amorphous HfO2, reaction Hf-O + NH3 → Hf-NH2 + H-O of one molecule with one Hf-O bond, at one 1.92 Å bond picked for a low transition state and for a low product, with the attacked Hf bonded to 7 O, and the leaving O to 2 Hf at an angle of 113° to the bond; rev-vdW-DF2 on r2SCAN+rVV10 geometries (remark: the same calculation in r2SCAN+rVV10 missed its lab check on reaction energies; a learned potential made the glass; other bonds change too; the search is unsure in glasses with a metal; the attacked bond doesn't fully break); ΔE_rxn (vs. free molecule + empty glass, negative = favourable) -0.18 eV
Cl_i in a-In-Ga-O (In:Ga = 3:1), at a site where it rests at charge -1 as a chloride ion, with Cl bonded to In at 2.59 Å, In at 2.61 Å, In at 2.69 Å, In at 2.95 Å, Fermi level at the conduction band minimum, against ½Cl2; DD-PBE0 (remark: a learned potential made the glass; not checked against measurements; one site in one model; includes a lasting rearrangement of the glass); energy required to form the defect in charge state -1 -0.74 eV
H-covered Si(001)-2×1 with unrebonded SB steps, reaction SiH3(g) + H* → SiH4(g) (abstraction by a radical) at a surface Si atom at a step's edge, 4.73 nm² cell; transition-state theory on rev-vdW-DF2//r2SCAN+rVV10 (remark: r2SCAN+rVV10 missed its lab check on barriers; a barrierless path may exist; the surface has already gained unpaired spins); log10(k/s⁻¹) from the adsorbed state at 400 °C 11.8; log10(k/s⁻¹) from the adsorbed state at 600 °C 12.2
Al0.83Sc0.17N in the flat-layer P6_3/mmc-type hexagonal structure (planarity imposed), 50% of cation sites occupied by Ga, relaxed lattice parameters and positions (zero stress), one Ga24Al16Sc8N48 SQS, no configurational averaging; DFT-LDA (remark: not checked against measurements); E − Ewz 258.6 meV per formula unit
TiSi2 (space group Fddd), C54 structure, axes b < a < c, in tension along [001], other stresses relaxed; r2SCAN meta-GGA (remark: past the first instability in r2SCAN); length of the most stretched Ti–Si bond at 25% tensile strain 2.989 angstrom
amorphous SiO2 with 4.1 OH/nm², reaction O-[C3H9Si]* + HfCp(OMe)3 → O-Hf(C5H5)(OMe)2* + [C3H9Si]OMe (HfCp(OMe)3 = (cyclopentadienyl)trimethoxohafnium) at a full inhibitor layer of (dimethylamino)trimethylsilane (bound by SiMe3(NMe2) + H* → SiC3H9* + C2H7N; 2.8 per nm²), less one molecule per cell,, 10 Pa gas pressure, 1.45 nm² cell; transition-state theory on optB88-vdW//r2SCAN+rVV10 (remark: not checked against measurements; an unconfirmed saddle; one patch of a glass that a learned potential made; the slab has a lower form; with estimated vibrations); log10(k/s⁻¹) from the adsorbed state at 250 °C -8.3
S-doped wurtzite Zn0.67Mg0.33O (4.17% anion substitution), relaxed lattice parameters and positions (zero stress), one Zn32Mg16O46S2 SQS, no configurational averaging; DFT-LDA (remark: the same calculation in HSE06 missed its lab check); calculated energy gap (counting any defect levels) 1.51 eV
B2H6 adsorbed on hydroxylated α-Al2O3(0001), with 15.3 bridging OH per nm², coverage 0.73 per nm², intact; r2SCAN+rVV10 (remark: not checked against measurements); energy of adsorption, negative when adsorption is favorable -0.41 eV